DFT results

Compound	Symmetry	Functional	⟨d⟩ from the Sr site to its 10 NNs [Å]
BaSrBi2Sb2	Cm	GGA-PBE	3.653